Calculated properties

clean Ru(0001) vs. amorphous SiO2 with 4.1 OH/nm², initial uptake of tricarbonyl(2,3-dimethylbutadiene)ruthenium after the inhibitor acetic acid (100 Pa; a layer with a one-molecule gap in each cell wherever it stays), partial pressure of the precursor: 10 Pa
functional: transition-state theory on rev-vdW-DF2//r2SCAN+rVV10 (no better than guessing on published processes)
remark: this method missed its lab check on sticking probabilities; first steps on ideal surfaces, not a film's selectivity; one patch of a glass that a learned potential made; the limits are for a further step that takes 1 s or no time; the slab has a lower form; this approach missed its lab check on selectivity; uptake on Ru(0001) is rough; uptake on SiO2 may be too high
log10 uptake-rate ratio, Ru(0001) over SiO2, at 150 °C (lower bound): -14.5
log10(uptake rate on Ru(0001) / uptake rate on SiO2) at 150 °C, upper limit: -12.7